r2SCAN run on YZrGe (P4/nmm, no. 129), (100) surface plane, t_film = 4.1 Å finished: nearest-neighbor distance averaged over all atoms = 2.799 Å, film thickness (nucleus to nucleus) = 2.103 Å, shortest nearest-neighbor distance = 2.777 Å
PBEsol run on CoPt, slab model of the (10-10) surface, ~9 Å thick, outermost Pt replaced by Ni finished: nearest-neighbor distance averaged over all atoms = 2.466 Å, thickness between the outermost atoms = 7.018 Å, nearest-neighbour separation between a substitutional atom and the host film = 2.475 Å
r2SCAN run on TiTaWAl (F-43m, no. 216), (110) surface plane, t_film = 6.7 Å finished: nearest-neighbor distance averaged over all atoms = 2.711 Å, film thickness (nucleus to nucleus) = 4.556 Å, shortest nearest-neighbor distance = 2.630 Å
r2SCAN run on W6Mo (C2/m, no. 12), (110) surface plane, t_film = 8.7 Å finished: nearest-neighbor distance averaged over all atoms = 2.627 Å, film thickness (nucleus to nucleus) = 7.710 Å, shortest nearest-neighbor distance = 2.531 Å
PBEsol run on MgY2S3, slab model of the (100) surface, roughly 8 Å in thickness, a {110} face of the cubic parent, outermost yttrium substituted with lanthanum finished: nearest-neighbor distance averaged over all atoms = 2.604 Å, thickness between the outermost atoms = 6.137 Å, nearest-neighbour separation between a substitutional atom and the host film = 2.764 Å
r2SCAN run on HfPdZn4 (P4/mmm, no. 123), (101) surface plane, t_film = 11.5 Å finished: nearest-neighbor distance averaged over all atoms = 2.630 Å, film thickness (nucleus to nucleus) = 10.46 Å, shortest nearest-neighbor distance = 2.541 Å
r2SCAN run on Ni4CuAl3 (P4/mmm, no. 123), (110) surface plane, t_film = 4.1 Å finished: nearest-neighbor distance averaged over all atoms = 2.407 Å, film thickness (nucleus to nucleus) = 2.335 Å, shortest nearest-neighbor distance = 2.374 Å
r2SCAN run on CaZnGa3 (I-4m2, no. 119), (100) surface plane, t_film = 8.3 Å finished: nearest-neighbor distance averaged over all atoms = 2.660 Å, film thickness (nucleus to nucleus) = 6.817 Å, shortest nearest-neighbor distance = 2.507 Å
HSE06 run on KCrS2 (P-3m1, no. 164), (10-10) surface plane, t_film = 12.4 Å finished: nearest-neighbor distance averaged over all atoms = 2.543 Å, film thickness (nucleus to nucleus) = 11.10 Å, shortest nearest-neighbor distance = 2.293 Å
r2SCAN run on V3Ru2 (P4/mmm, no. 123), (110) surface plane, t_film = 6.3 Å finished: nearest-neighbor distance averaged over all atoms = 2.526 Å, film thickness (nucleus to nucleus) = 4.380 Å, shortest nearest-neighbor distance = 2.467 Å
PBEsol run on Bi4SeTe5 (C2/m, no. 12), (010) surface plane, t_film = 6.5 Å finished: nearest-neighbor distance averaged over all atoms = 2.895 Å, film thickness (nucleus to nucleus) = 6.282 Å, shortest nearest-neighbor distance = 2.795 Å
HSE06 run on MgMnBi2S4Br2 (C2/m, no. 12), (100) surface plane, t_film = 12.5 Å (remark: not the ground state) finished: nearest-neighbor distance averaged over all atoms = 2.548 Å, film thickness (nucleus to nucleus) = 11.10 Å, shortest nearest-neighbor distance = 2.460 Å